First-principles data

BaCuN (No. 15) / r²SCAN / n(Ba 5p) per atom summed over filled states 6.0 / centroid of the occupied Ba 5p PDOS (E_F = 0) -13.25 eV / n(Cu 3d) per atom summed over filled states 9.5 / centroid of the occupied Cu 3d PDOS (E_F = 0) -3.10 eV / n(N 2p) per atom summed over filled states 4.6 / centroid of the occupied N 2p PDOS (E_F = 0) -2.77 eV
CaMn2O4 (No. 57) / r2SCAN+U shifted to the HSE06 gap / refractive index n (λ → ∞) 2.17 / ε_inf 4.69 / refractive index at a wavelength of 589 nm 2.25 / long-wavelength Δn 0.095 / Δn at 589 nm 0.093 / Abbe's number 17; vs experiment: refractive index 2.42 (marokite, at 589 nm, greatest principal value, approximate)